DFT results

| formula | functional | C-H distance in the transition state (breaking bond) [Å] | magnitude of the transition state's imaginary frequency (rigid slab) [cm-1] | net Bader charge on the adsorbate in the transition state [e] | zero-point correction to the forward barrier [eV] |
|---|---|---|---|---|---|
| *CH₃CH(CH₃)CHC(CH₃)CH₃ → *CH₃C(CH₃)CHC(CH₃)CH₃ + *H over Ru(101̄5) | rev-vdW-DF2 | 1.43 | 591 | -0.22 | -0.08 |